Fe13Ge3 (Pm-3m) by r2SCAN -> net magnetic moment μ 2.09 Bohr magnetons per atom
MgCoNi(100) slab (Amm2) by r2SCAN -> surface energy 1.83 J/m2
CaGeN2 (I-42d), (110) surface by r²SCAN+rVV10 -> VBM depth below vacuum 4.62 eV
Mo2SeS3 (P3m1) by HSE06+D3 -> formation energy -0.91 eV atom⁻¹
Ca₃Y (P4/nmm) by r²SCAN+rVV10 (remark: the magnetic order is undecided) -> net magnetic moment μ 0.13 Bohr magnetons per atom
Ni₅SiB (P4/mmm) by r2SCAN -> formation energy -0.34 eV atom⁻¹
MgMnZr₂O₆ (R3) by r²SCAN+U -> density 4.97 g/cm^3, E_hull (compound itself excluded from the hull) 56 meV/atom
RuGe(100) slab (P2₁3) by HSE06, as a correction to r²SCAN+rVV10 (remark: about 0.4 eV more on a face of like energy) -> HSE06-calculated ionization energy (IE) 4.56 eV, HSE06 electron affinity 3.95 eV
Sc₃TeS (Pnma) by r2SCAN -> formation energy -1.38 eV atom⁻¹
TaNbC₂ (P6₃/mmc) by r2SCAN -> net magnetic moment μ 0.00 Bohr magnetons per atom
K2Mg2Si2O7 (P-31m) by r2SCAN -> density 3.33 g/cm^3, E_hull (compound itself excluded from the hull) 12 meV/atom, cohesion energy 5.46 eV atom⁻¹
Hg2GeSiP4 (I-4) by HSE06 with spin-orbit coupling where it matters, at 300 K -> m*_DOS,h (HSE06) 0.38 m_0
Fe₅Ni₃ (P4/mmm) by r2SCAN -> largest atom-resolved magnetic moment 3.05 μ_B, spontaneous magnetization 2.08 T, absolute DOS spin polarization at EF 57 %, energetic preference for ferromagnetism over the lowest-lying alternative ordering 67 meV per magnetic atom; vs experimental value: Fe0.625Ni0.375 (alloy): saturation moment per atom = 1.914 μB (2 K, mean moment, mainly fcc)
perovskite LaInO₃ by r2SCAN -> formation energy -2.81 eV atom⁻¹
ZnMnGeO₄ (Pnma) by r²SCAN+U+rVV10 -> compression modulus 133 GPa
InGaSeS (P3̄m1) by vdW-DF3-opt2 -> net magnetic moment μ 0.00 Bohr magnetons per atom
ScCoSi (Pnma) by PBEsol -> theoretical band gap 0.00 eV
Ba₆Sc₂Al₄O₁₅ (Cc) by r²SCAN, of the electrons alone, at long wavelengths -> birefringence δ 0.010, refractive index 1.930
K₂MgZnF₆ (Fm3̄m) by r²SCAN+rVV10 -> formation energy -3.26 eV atom⁻¹
CaMg₃Cu (Cmmm) by r2SCAN -> formation energy -0.10 eV atom⁻¹
Y₆C₂N (C2/m) by r²SCAN+rVV10 -> compression modulus 71 GPa
PdAu₃(213) slab (I4/mmm) by r2SCAN -> work function Φ 5.14 eV
AgSn₂Sb₃ (Cc) by r2SCAN -> volume 34.1 Å³ per atom
NbNiB₃(170) slab (Cmcm), no spin by PBEsol -> work function Φ 4.78 eV
K₂Pb₂Te₃ (I2₁3) by r²SCAN+rVV10 -> formation energy -0.79 eV atom⁻¹
Ca5Ge3 (I4/mcm), (112) surface, another cut by r2SCAN -> surface energy 0.79 J/m2
Sr₂CdAs₂ (Cmc2₁) by optB86b-vdW -> density 5.11 g/cm^3, E_hull (compound itself excluded from the hull) -67 meV/atom
Ti₄SnO₁₀ (P1̄) by r²SCAN+rVV10 -> net magnetic moment μ 0.00 Bohr magnetons per atom
AlIr₂O₆(110) slab (P4₂/mnm) by PET-MAD, on structures that it relaxed and DFT didn't (remark: on (110)) -> MLIP activation barrier Ea for H₂O dissociation from the gas phase at MLIP-optimized geometries 0.00 eV
pre-perovskite PbTiO₃ (I4/m) by HSE06 -> theoretical minimum direct band gap 3.51 eV, theoretical SOC-corrected band gap 3.46 eV
Tb₄Rh₇Sb₆ (Im3̄m) by r²SCAN+rVV10 -> formation energy -0.99 eV atom⁻¹
CsLaP₂S₆ (P2₁/c) by r2SCAN -> shear elastic modulus 11 GPa, elastic modulus (E) 28 GPa